Simulation summary

When a surface Ru atom (bonded to 9 Ru, and to Al and C of the adsorbate; 0.1 Å above the adsorbate-free surface's top heavy atom; one of 3 alike) beside intact adsorbed AlMe3 on bare (0001)-oriented ruthenium surface (areal coverage of 0.99 per square nanometer) is calculated with r²SCAN on r²SCAN+rVV10 geometries (remark: at best metastable, as a reacted form is lower), the Bader charge on Ru in the ground state is -0.15 e and the final-state Bader charge of Ru, including the core-hole charge is -0.38 e. We ran r²SCAN on r²SCAN+rVV10 geometries on a surface Ru atom (bonded to H, 6 Al and 4 Ru, and to C of the adsorbate; 0.1 Å above the adsorbate-free surface's top heavy atom) beside reacted ZnEt2 (split into C2H5Zn (on Ru) and C2H5 (on Ru)) on bare RuAl(110) (coverage 1.00 per nm²) (remark: other products may be lower) and found that its Bader charge on Ru in the ground state is -1.62 e and its final-state Bader charge of Ru, including the core-hole charge is -1.47 e.